Calculated properties

DFT-r2SCAN gives a neutral nitrogen vacancy (V_N) in Sc2Zr2N3 (#12) (2a site (0, 0, 0), N-rich conditions) an energy of formation with atoms fixed at their unrelaxed positions of 4.64 eV and a total magnetic moment change ΔM of 0.0 μB.
DFT-r2SCAN predicts that a neutral Sr vacancy in Ba3Sr4O7 (Immm) (site 4i at 0 0 0.43, Sr-rich) has a formation energy E_f of 6.55 eV.
DFT-r2SCAN predicts that the (110) surface plane of Tm2Au2In (#127) (outermost layer a half-occupied layer of In, subsurface Tm) has an outward displacement of the outermost In atoms relative to the slab centre of -0.14 Å.
DFT-r2SCAN gives the (230) surface plane of wurtzite-stannite Cu2HgSiSe4 (outermost layer a half-occupied layer of Cu4Hg2Si2Se6, subsurface Se) an outward displacement of the outermost Hg atoms relative to the slab centre of -0.60 Å, an outward displacement of the outermost Si atoms relative to the slab centre of -0.93 Å and an outward displacement of the outermost Cu atoms relative to the slab centre of -0.74 Å.
DFT-r2SCAN predicts that tetragonal SrSnO3 (I4/mcm) has a shortest Sn–O bond length of 2.05 Å and a shortest Sr–O bond length of 2.60 Å.
DD-RSH-CAM gives an oxygen vacancy (V_O) in Sr8PtSi2O14 (#5) (Wyckoff site 4c, atomic coordinates 0.04, 0.5, 0.76) (remark: further charges may be stable) a trap level E_t − E_v (+/0) of 1.96 eV and a trap depth E_c − E_t (+/0) of 4.05 eV.
DFT-r2SCAN predicts that the (101) surface plane of scheelite-type ScVO4 (#88) (outermost layer O, subsurface O, V and O) has an outward displacement of the outermost O atoms relative to the slab centre of -0.11 Å.
r2SCAN+rVV10 with HSE06 band edges predicts that a tellurium interstitial (Te_i) in LaBi3Te6 (#11) has a ZPL energy for hole capture by the +1 charge state of 0.58 eV, a relaxation energy for hole capture in charge state +1 of 0.24 eV, an average phonon energy for hole capture in charge state +1 of 11 meV, a lower limit of the Huang-Rhys parameter for hole capture at q = +1 of 21.1, a classical barrier height E_b for nonradiative h⁺ capture at q = +1 of 0.12 eV and an E_em (radiative h⁺ capture, initial charge +1) of 0.34 eV.
DFT-HSE06 gives F on Se's site in TlSbP2Se6 (P21) (site 2a at 0.09 0.7 0.23) a trap level E_t − E_v (+/-) of 1.26 eV and a trap depth E_c − E_t (+/-) of 0.82 eV.
DFT-HSE06 predicts that a pair made of oxygen substituting for sulfur and a molybdenum vacancy (O_S–V_Mo) in 2H-MoS2 (remark: v_Mo(-3) may not be converged) has a complex binding energy (Fermi energy at the conduction band edge, positive if bound) of 0.52 eV.
DFT-r2SCAN gives the (110) surface plane of Ag2CuGeS4 (#82) (outermost layer S, subsurface AgGe) a work function of 5.64 eV.
DD-RSH-CAM predicts that fluorine substituting for sulfur (F_S) in wurtzite ZnS has a trap level E_t − E_v (+/-) of 3.11 eV and a trap depth E_c − E_t (+/-) of 1.05 eV.
DFT-HSE06 gives a vacancy of O next to a vacancy of O in alpha-Al2O3 (R-3c) a complex binding energy (Fermi energy at the valence band edge, positive if bound) of -0.67 eV, a complex binding energy (Fermi energy at mid-gap, positive if bound) of 0.62 eV and a complex binding energy (neutral defects, positive if bound) of 0.37 eV.
r2SCAN+rVV10 predicts that Ge8Se7S (#2) has a calculated bandgap in the monolayer limit of 1.69 eV.
DFT-r2SCAN predicts that the (111) surface plane of L21 CuAuZn2 (outermost layer a half-occupied layer of Cu, subsurface Zn) has an isotropic surface stress f (tensile positive) of 1.7 N/m.
r2SCAN+rVV10 gives Hg2SeS (P3m1) a ΔE_f of -0.20 eV atom⁻¹.
DFT-HSE06 predicts that Mn on Ga's site next to a vacancy of Ga in wurtzite GaN (P63mc) (remark: another spin is within 0.1 eV) has a magnetic moment (q = +2) of 1 μB, a magnetic moment (q = +1) of 2 μB, a magnetic moment (q = 0) of 5 μB and a magnetic moment (q = -1) of 2 μB.
r2SCAN+rVV10 with HSE06 band edges predicts that zirconium substituting for yttrium (Zr_Y) in YScSe3 (#12) has a no. of unpaired e⁻ (charge +1) of 0.00 and a no. of unpaired e⁻ (charge 0) of 1.
DFT-HSE06 gives a configurationally random alloy of AlSb1−xAsx (x = 0.636) (#216) a calculated band gap of 1.82 eV.
r2SCAN with HSE06 band edges gives Ga vacancy in Zn3InGaO6 (R3m) (in the growth that favours it most) a defect formation energy with E_F halfway between the VBM and CBM of 4.51 eV.
DFT-r2SCAN predicts that a pair made of selenium substituting for phosphorus and tin substituting for indium (Se_P–Sn_In) in InP has a complex binding energy (Se_P^+ + Sn_In^+ ⇌ (Se_P-Sn_In)^2+, positive if bound) of -0.51 eV.
r2SCAN with HSE06 band edges predicts that interstitial H in Li2GeF6 (P42/mnm) has a trap level E_t − E_v (+/-) of 6.28 eV and a trap depth E_c − E_t (+/-) of 2.54 eV.
r2SCAN+rVV10 predicts that the (101) surface of Ge5AsTe4 (I4/mmm) (ending in Ge over As) has a work function of 4.50 eV.
DFT-HSE06 predicts that the (011) surface plane of BaMnFeF7 (#14) (outermost layer F, subsurface F, a half-occupied layer of F and BaFeF, from the bulk band edges) has a CBM depth below vacuum of 4.13 eV.